Simulation summary

formula	case	method	mean bond length from Rh to hydroxide [Å]	mean bond length from Rh to water [Å]	mean number of hydrogen bonds donated to the outer waters	mean number of hydrogen bonds accepted from the outer waters
[Rh(OH)2(H2O)4]⁺(aq)	singlet octahedral complex	B3LYP-D4/C-PCM with 12 explicit outer waters	2.011	2.087	9.7	5.7
[Rh(OH)(H2O)5]2+ in water	singlet octahedral complex	B3LYP-D4/C-PCM with 12 explicit outer waters	2.007	2.064	10.7	4